Q: What does HSE06 on r²SCAN+rVV10 geometries give for antipolar orthorhombic (Pbca) HfO2 with Al on 6.25% of the cation sites and Nb on 6.25% of the cation sites (clamped to the polar phase's (001) plane at -2% biaxial strain, in its own lowest orientation, one quasi-random Hf28Al2Nb2O64 cell) (remark: not checked against measurements)?
A: The calculated bandgap energy (counting any defect levels) is 4.56 eV.

Task: estimate the LAK on r²SCAN geometries result for an O atom (bonded to 3 In and 1 Ga; 3.06 Å from the defect) at interstitial H (charge +1; as a hydroxyl; nearest metals Ga at 2.5 Å, In at 2.6 Å, Ga at 2.7 Å, Ga at 2.8 Å and In at 3.2 Å) in amorphous InGaO_x (In/Ga = 1/2) (remark: such values missed their lab check; a learned potential made the glass).
Answer: oxygen-17 quadrupolar coupling C_Q 1.52 MHz

Task: estimate the RPBE//rev-vdW-DF2 result for the elementary step CH3CH2I* → CH2CH2I* + H* on Cl-covered Ir(111) with 7.8 preadsorbed Cl atoms per nm² (lateral cell area: 1.03 nm²) (remark: the barrier may be too high, as the path starts above the reactants' lowest state; the layer rearranges into a higher form than its reference, and a lower one may exist; the search may have missed a lower arrangement of the layer; the reactant is unbound in this method, so this means little).
Answer: energy barrier for the surface reaction from the adsorbed initial state 1.26 eV

Q: What does r²SCAN on HSE06 geometries give for an Al–Sc defect pair (Al(Hf)–Sc(Hf)) in HfO2 (Pca2_1) (charge -1, spin 1/2, about C1 symmetry, nucleus: Hf with 7 O at 2.05 to 2.25 Å, 3.61 Å from the atom with the most spin) (remark: this charge is never the stable one; the electron may be partly the host's own)?
A: The integrated spin magnetization in the atom's Voronoi volume is -0.001 electrons.